Computed values

r2SCAN gives CuGa3Cr8Se16 (P-4m2) a net magnetic moment of 0.91 μB per atom.